Computed values

Cu2NiSi (P-3m1) by DFT (r2SCAN) → shear modulus 55 GPa, Young's modulus 147 GPa
ErPt3Ga2 (P63/mmc) by DFT (r2SCAN) → shear modulus 63 GPa, Young's modulus 168 GPa
V3Si5As (C2, no. 5) by r2SCAN+rVV10 → shear modulus 157 GPa, Young's modulus 365 GPa
RaGa4O7 (P63/m) by DFT (r2SCAN) → shear modulus 70 GPa, Young's modulus 181 GPa
β-InSe by r2SCAN+rVV10 → shear modulus 15 GPa, Young's modulus 38 GPa
LaInTi2Sb2O12 (P312, no. 149) by DFT (r2SCAN) → shear modulus 66 GPa, Young's modulus 173 GPa
LiAlTi2O6 (R3, no. 146) by DFT (r2SCAN) → shear modulus 91 GPa, Young's modulus 231 GPa
MgHf3N (P-3m1, no. 164) by DFT (r2SCAN) → shear modulus 51 GPa, Young's modulus 133 GPa